Calculated properties

clean (100)-oriented TiN surface, (1-ethyl-1,4-cyclohexadiene)(ethylbenzene)ruthenium adsorbed on a full inhibitor layer of 3-hexyne (bound by hexyne → C6H9* + ½ H2; 2.8 per nm²), less one molecule per cell,, 1.78 nm² cell / transition-state theory on optB88-vdW//r2SCAN+rVV10 (remark: not checked against measurements; with estimated vibrations) / activation energy for molecular desorption from the Arrhenius equation at 250 °C: 1.11 eV / decadic logarithm of the molecular desorption rate constant in s⁻¹ at 150 °C: 5.9 / decadic logarithm of the molecular desorption rate constant in s⁻¹ at 250 °C: 8.4 / decadic logarithm of the molecular desorption rate constant in s⁻¹ at 350 °C: 10.1
lutetium monosilicide (LuSi) in Cmcm, no. 63, silicon self-interstitial / RPBE + transition-state theory with r2SCAN vibrations (remark: the same calculation in r2SCAN missed its lab check on diffusion in compounds) / log10 of the defect diffusion coefficient along the b axis in cm²/s at 300 °C: -12.7
BF₃(ads) on dehydrated amorphous SiO₂, 1.4 free OH per 100 Å², strained Si exposed, coverage 0.69 per nm², intact / r2SCAN+rVV10 (remark: this method missed its lab check; one small patch, and a learned potential made the glass; the surface is metastable, as it has a lower form; at best metastable, as a reacted form is lower in r2SCAN+rVV10) / E_ads (negative for stable adsorption): -0.79 eV
gas-phase dissociation TaCl3(OEt)⁻ → TaCl2(OEt)⁻ + Cl / ωB97M-V//ωB97X-D3(BJ) (remark: not checked against measurements; spin-contaminated) / dissociation energy D_0: 5.12 eV
gas-phase reaction Cu(acac)(py) → Cu(acac) + pyridine, acac: acetylacetonato, py: pyridine / ωB97M-V//PBE0-D3(BJ) (remark: this method missed its lab check) / ΔH_diss(298 K) of the bond: 124.9 kJ mol⁻¹ / reaction Gibbs free energy at 298 K and 1 bar: 78 kJ mol⁻¹ / reaction Gibbs free energy at 500 K and 1 bar: 43 kJ mol⁻¹ / reaction Gibbs free energy at 700 K and 1 bar: 9 kJ mol⁻¹
non-crystalline SiO₂ with 1 mol of OH per 6 mol of Si (simulation cell Si₃₆O₇₅H₆), reaction Si-OH + NH3 → Si-NH2 + H2O of one molecule with one Si-OH bond, mean over 3 typical bonds / rev-vdW-DF2 on r2SCAN+rVV10 geometries (remark: the same calculation in r2SCAN+rVV10 missed its lab check on reaction energies; the glass is a bond-switching model) / E(reacted glass) + E(gas-phase by-product) − E(pristine glass) − E(gas-phase reactant): 0.44 eV
decomposition of surface-bound Ru(C₂H₅) to surface-bound Ru(CH₃CH) and hydrogen adatom on Ru(0001) / harmonic transition-state theory on r2SCAN+rVV10//rev-vdW-DF2 (remark: the same calculation in rev-vdW-DF2 missed its lab check on barriers) / log10 kf(200 °C) in s⁻¹: 9.5 / log10 kf(300 °C) in s⁻¹: 10.0 / log10 kf(400 °C) in s⁻¹: 10.4 / log10(k_rev/s⁻¹) at 300 °C, per site at unit coverages: 7.4
underdense amorphous InGaZnO₄ of density 5.24 g/cm³, O atom (neighbours Ga at 1.86 Å (which has 4 O), Ga at 1.86 Å (4 O), In at 2.17 Å (5 O)), defect-free, quenched sample 3 / r²SCAN (remark: not checked against measurements; a learned potential made the glass) / initial-state O 1s binding energy relative to the average for oxygen in the defect-free film: -0.04 eV
hafnium nickel silicide HfNi₂Si₂ in I4/mmm, no. 139, (111) top surface, current along [1-10], single crystal with fully diffuse surfaces / r2SCAN + a Boltzmann size-effect model (remark: not checked against measurements; its bulk resistivity comes from a calculation that missed its lab check) / thin-film resistivity at 295 K and 5 nm thickness: 23.3 micro-ohm cm / thin-film resistivity at 295 K and 10 nm thickness: 19.5 micro-ohm cm / thin-film resistivity at 295 K and 20 nm thickness: 17.4 micro-ohm cm
decomposition of surface-bound CH₃F to surface-bound CH₃ and fluorine adatom on Mo(111) / r2SCAN+rVV10//rev-vdW-DF2 (remark: the same calculation in rev-vdW-DF2 missed its lab check) / reaction barrier measured from the adsorbed reactant: 0.70 eV / ETS relative to the gas-phase reactant: 0.17 eV
reaction Sc(C2H4)Cp2* → ScCp2* + C2H4* on Al/Sc-terminated Al3Sc(111) / optB88-vdW//rev-vdW-DF2 (remark: this method puts whole depositions too far uphill) / reaction energy E_rxn, non-interacting separate adsorbates: -0.33 eV
silicon (Si), defect pair of a single vacancy and a single vacancy, charge -1, spin 1/2, about Cs symmetry, nucleus: Si with 4 Si at 2.36 Å, 9.69 Å from the atom with the most spin / DD-PBE0 on HSE06 geometries (remark: the ground state is unsure; may not be the lowest state of this charge; may be spin-contaminated; not the lowest state that a search found; the isotropic part lacks core polarization) / ²⁹Si isotropic hyperfine coupling constant: 18.2 MHz / b(²⁹Si) (A∥ = a + 2b): 3.27 MHz
SiF on Si/Ti-terminated Ti₅Si₃(0001) / rev-vdW-DF2 (remark: this method missed its lab check; the program warned about an electronic state) / ΔEf (vs. HF(g), SiH₄(g), H₂(g)): -1.82 eV
gas-phase dissociation SnH3(tBu) → SnH2(tBu) + H / r2SCAN-D4//ωB97X-D3(BJ) (remark: not checked against measurements) / bond dissociation energy at 0 K: 3.07 eV
diffusion of the Co vacancy along the coincidence interface of Si-terminated CoSi2(111) with Ti(0001), matched at 7:12 surface cells, rotated by 10.9°, Ti strained by -2.2% and -2.2% / GGA-PBEsol (remark: the same calculation in r2SCAN missed its lab check; an idealized interface; may depend on the cell's width; metastable, as the host can rebuild around the defect; not relaxed in its magnetic state; the interface was relaxed in a higher electronic state) / E_seg relative to the same defect in bulk CoSi₂ (negative = bound): -0.31 eV
amorphous TiO2 with 4.1 OH per nm², reaction Ru(tmm)(CO)3 → Ru(tmm)(CO)2* + CO (Ru(tmm)(CO)3 = tricarbonyl(trimethylenemethane)ruthenium) at a full inhibitor layer of butylphosphonic acid (bound by BuPO3H2 + OH* → PC4H10O3* + H2O; 3.4 per nm²), less one molecule per cell,, 1.46 nm² cell / HSE06-D3(BJ)//r2SCAN+rVV10 (remark: not checked against measurements; one patch of a glass that a learned potential made; the reference layer relaxed to a lower form) / ΔE, separated reactants → adsorbed products: 1.97 eV / reaction energy including product desorption, relative to the separated reactants: 2.10 eV
clean tungsten (110) surface, reaction W(CO)6 → W(CO)5* + CO*, 1.13 nm² cell, gas at 10 Pa / transition-state theory on optB88-vdW//r2SCAN+rVV10 (remark: r2SCAN+rVV10 missed its lab check on sticking probabilities; a lower path may exist; other bonds change too; the adsorbed molecule has a nearly broken bond) / Arrhenius Ea of the reaction from the adsorbed state at 250 °C: 0.18 eV / log10 of the forward rate constant from the adsorbed state (s⁻¹) at 250 °C: 10.4
zinc-blende InP in F-43m, Si on P's site, in its lowest form at each charge / DD-r2SCAN / defect relaxation volume for q = 0: 4.9 Å3 / formation energy sensitivity to equibiaxial tensile strain in the (001) plane for the defect with charge 0, ∂E_form/∂ε: -20 meV/% / rate of change of the formation energy with uniaxial-stress tensile strain along [110], q = 0, lowest value over orientations: -28 meV/% / highest slope of formation energy vs. tensile strain among defect orientations, uniaxial stress along [110], charge 0: 8 meV/%
aqueous half-reaction [Cu(C2H4NO2)2(H2O)] + e⁻ ⇌ [Cu(C2H4NO2)2]⁻ + H2O, ligand, in any protonation state: glycinate / ωB97M-V/C-PCM//B3LYP-D4 with no outer waters and a literature proton hydration energy (remark: the same calculation in ωB97M-V/SMD missed its lab check) / standard reduction potential on the SHE scale: -0.40 V
CO on unpassivated hexagonal La₂O₃(0001), coverage 0.83 per nm², intact / RPBE-D3//r2SCAN+rVV10 / E_ads (negative for stable adsorption): -0.20 eV
amorphous In-Ga-Zn oxide (In:Ga:Zn = 1:1:2), O atom (bonded to 2 In and 1 Ga at 1.85 to 2.20 Å), defect-free, quenched sample 4 / r2SCAN with semicore states (remark: such values missed their lab check; a learned potential made the glass) / ¹⁷O NMR quadrupolar coupling parameter C_Q: 5.03 MHz
adsorbed SiI₂CH₃ on Cu(111) / rev-vdW-DF2 (remark: some starts fell apart, so it may be short-lived) / shortest interfacial I–Cu bond, adsorbate I to surface Cu: 2.77 Å / longest C-H bond length in the adsorbate: 1.11 Å / adsorbate C–Si bond length: 1.90 Å / adsorbate Si–I bond length: 2.74 Å
a-InZnO (In:Zn = 1:1), O atom (bonded to 2 In and 2 Zn; 3.76 Å from the defect) at an O vacancy (charge 0; the missing O was bonded to 1 In and 3 Zn; nearest metals In at 1.5 Å, Zn at 1.7 Å, Zn at 2.4 Å, Zn at 2.4 Å and In at 3.4 Å) / r²SCAN (remark: not checked against measurements; a learned potential made the glass; with the core hole its sign may differ) / initial-state O 1s binding energy relative to the average for oxygen in the defect-free film: 0.03 eV / initial-state O 1s core-level binding energy shift relative to the same atom in the defect-free structure: -0.06 eV
amorphous InGaZnO_x (In/Ga/Zn molar ratio 2/1/1), O atom (bonded to 1 In and 2 Ga; 3.28 Å from the defect) at an O vacancy holding one H (charge +1; as H on metal; the missing O was bonded to 2 Ga and 1 Zn; nearest metals Ga at 1.9 Å, Zn at 1.9 Å, Ga at 2.4 Å, Ga at 2.4 Å and Ga at 3.4 Å) / LAK on r2SCAN geometries (remark: such values missed their lab check; a learned potential made the glass) / ¹⁷O NMR quadrupolar coupling parameter C_Q: 3.72 MHz
Fe_Al at the 180° domain wall parallel to (21-30) in hexagonal wurtzite AlN, an IDB* with a kink every 2½ cells, whose step moves those kinks, charge 0, one defect per 82 Å² of wall / r2SCAN+rVV10 (remark: not checked against measurements) / domain-wall binding energy of the defect (positive = bound): 0.019 eV / energy difference between the two domains (absolute value): 0.000 eV
HZO (HfZrO₄) in Pc, no. 7, copper at the hafnium position, polar orthorhombic phase, Hf and Zr in alternate (001) planes, charge -2, spin 1/2, about C1 symmetry, nucleus: O with 1 Hf at 2.11 Å, 2 Zr at 2.12 to 2.21 Å and 1 Cu at 2.19 Å, 2.19 Å from the atom with the most spin / r2SCAN on HSE06 geometries / nuclear quadrupole coupling constant of ¹⁷O: -0.72 MHz / spin-up minus spin-down electron count in the atom's Voronoi cell: 0.058 electrons
gas-phase reaction AsH2(SH) → AsH2 + SH / a collision-limit estimate on r2SCAN-D4//PBE0-D3(BJ) (remark: not checked against measurements) / log₁₀ of the upper-bound high-pressure-limit rate coefficient in s⁻¹ at 200 °C: -10.2 / log₁₀ of the upper-bound high-pressure-limit rate coefficient in s⁻¹ at 300 °C: -5.4 / log₁₀ of the upper-bound high-pressure-limit rate coefficient in s⁻¹ at 400 °C: -2.1
amorphous Al₂O₃ with 7.2 OH per 100 Å² of surface, reaction PCl3 → PCl2(HO)* + Cl* (in which its P-Cl bond parts, with what it took from the surface in brackets), 1.11 nm² cell / r2SCAN+rVV10 (remark: not checked against measurements; a product has no bond to the surface, and might desorb; one patch of a glass that a learned potential made; the slab has a lower form) / ΔE, separated reactants → adsorbed products, annealed surface: -1.32 eV
OH-terminated m-HfO₂(-111) (terminal OH: 2.3 nm⁻², bridging OH: 2.3 nm⁻²), C atom (in C6H17HfN2O; bonded to 3 H and C; one of 2 alike) of the adsorbed product of the step O-Hf(NEtMe)3* + H2O → O-Hf(NEtMe)2(OH)* + HNEtMe (earlier: Hf(NEtMe)4 binds at O-H and loses NEtMe as HNEtMe), coverage 0.76 per nm² / PBEsol ΔSCF on r2SCAN+rVV10 geometries (remark: not checked against measurements; the product may have lower forms) / C 1s core-level shift (CLS) relative to the C atom with 3 H and one C as nearest neighbors in the free Hf(NEtMe)4 molecule: -0.10 eV
Ru(0001)/amorphous Al₂O₃/Ru(0001) stack, O atom (bonded to 3 Al at 1.78 to 1.97 Å and 1 Ru at 2.22 Å; 2.2 Å into the amorphous Al2O3 from the electrode's outer plane) in a stack / PBEsol ΔSCF on r2SCAN geometries (remark: atoms' shifts narrowly missed their lab check; one small model of the interface; the stack has a lower, rebuilt form; the shift's zero is unsure by a few tenths of an eV) / O 1s BE shift (reference: mean peak position in amorphous Al₂O₃, 3–5.5 Å from the metal): -0.20 eV / O 1s core-level shift in the initial-state approximation with respect to the mean line in the amorphous Al₂O₃ between 3 and 5.5 Å from the metal: 0.70 eV / final-state (relaxation) component of the O 1s chemical shift referenced to the mean peak position in amorphous Al₂O₃ at 3 to 5.5 Å from the metal: -0.90 eV
layered hexagonal (held flat) GaN with compensating vacancies on 4.17% of the cation sites and compensating vacancies on 4.17% of the N sites, stress-free, Ga46N46 cell / r²SCAN / unit-cell parameter a: 3.311 Å / cell parameter c: 4.728 Å
amorphous In-Ga-Zn oxide (In:Ga:Zn = 4:2:3), In atom (bonded to 6 O; 3.50 Å from the defect) at interstitial H (charge -1; as a hydroxyl; nearest metals Ga at 2.3 Å, Zn at 2.5 Å, Zn at 2.5 Å, Zn at 2.5 Å and Ga at 2.6 Å) / HSE06 on r2SCAN geometries (remark: such values missed their lab check, which had only other elements; a learned potential made the glass; it may ionize in a larger cell; metals trap two of the electrons, and in HSE06 such forms are almost never as stable as charge +1) / ¹¹⁵In NQCC (C_Q): -231 MHz